First-principles data

According to ωB97M-V//r²SCAN+rVV10 with a CCSD(T) cluster correction, the etch step (*Ge)2SiF2 + HF(g) → (*Ge)SiF3 + *GeH (HF breaking the Si-Ge back bond; once the site has reacted with 1 HF) on Si0.5Ge0.5(100)-2×1 capped with one H per dimer atom (reactant-state bonds at one Si centre: r(Si–F) = 1.60/1.60 Å, r(Si–Ge) = 2.37/2.37 Å, cell area = 1.22 nm²) (remark: not checked against measurements; one random arrangement of the alloy) has an adsorption energy before reaction (negative if bound) of -0.25 eV and a reaction energy relative to the separated reactants of -1.11 eV.
According to ωB97M-V//r²SCAN+rVV10, the reaction OH* + MeSO3H → O3SMe* + H2O (surface group's replacement) on amorphous SiO2 with 4.1 OH per nm² (1.45 nm² cell) (remark: not checked against measurements; one patch of a glass that a learned potential made) has an adsorption energy before reaction (negative if bound) of -1.13 eV, a reaction energy from separated reactants to separated products of -0.41 eV, a reaction energy at the most stable site found, from separated reactants to separated products of -0.50 eV, an E_rxn with the gaseous product still adsorbed, relative to the separated reactants of -0.92 eV and a desorption energy of the volatile product of 0.51 eV.
According to ωB97M-V//r²SCAN+rVV10 with a CCSD(T) cluster correction, the reaction BH3(g) + H* → BH2* + H2(g) (exchange with a surface group; the two bonds swap partners) at a surface Si atom on H-terminated Si(001)-(2×1) under +1.5% biaxial strain (2.44 nm² supercell) (remark: not checked against measurements) has an adsorption energy before reaction (negative if bound) of -0.62 eV, a reaction energy from separated reactants to separated products of 0.08 eV, an E_rxn with the gaseous product still adsorbed, relative to the separated reactants of 0.02 eV and a desorption energy of the volatile product of 0.06 eV.
At the r²SCAN+rVV10 level, the etch step (*N)3Si(NH2) + HF(g) → (*N)3SiF + NH3(g) (HF replacing NH2) on amorphous Si3N4 surface terminated with 4.3 NH2 and 4.3 NH per nm² (at the Si atom initially coordinated to four N atoms at 1.73, 1.73, 1.79 and 1.79 Å, breaking the 1.73 Å bond, 1.16 nm² supercell) (remark: not checked against measurements; one patch of a glass that a learned potential made; one site of one small amorphous model; the surface is metastable, as it has a lower form) shows a reactant adsorption energy (negative if bound) of -1.01 eV.
According to RPBE//r²SCAN+rVV10, the reaction SiH4(g) → SiH3* + H* (dissociative adsorption) at two neighbouring top atoms (bare C and bare C) on 4H-polytype SiC(000-1) otherwise covered by H (0.98 nm² supercell) (remark: not checked against measurements) has an adsorption energy before reaction (negative if bound) of 0.14 eV and a reaction energy from separated reactants to product of -3.65 eV.
According to HSE06-D3(BJ)//r²SCAN+rVV10 with a ωB97M-V cluster correction, the reaction Si2H6(g) → SiH3* + SiH3* (dissociative adsorption) at the two atoms of one dimer (bare Ge and bare Ge) on otherwise Cl-covered Ge(001)-2×1 (2.56 nm² cell) (remark: not checked against measurements) has an adsorption energy before reaction (negative if bound) of -1.03 eV and a reaction energy from separated reactants to product of -2.37 eV.
According to HSE06-D3(BJ)//r²SCAN+rVV10, the reaction O-H* + TiCl4 → O-TiCl3* + HCl (first ligand exchange) on hydroxylated wurtzite ZnO(10-10), with 3.0 terminal OH, 3.0 bridging OH and 3.0 H2O per nm² (1.34 nm² supercell) (remark: not checked against measurements; other bonds change too) has an adsorption energy before reaction (negative if bound) of -1.69 eV, a reaction energy from separated reactants to separated products of -1.10 eV, an E_rxn with the gaseous product still adsorbed, relative to the separated reactants of -1.55 eV and a desorption energy of the volatile product of 0.45 eV.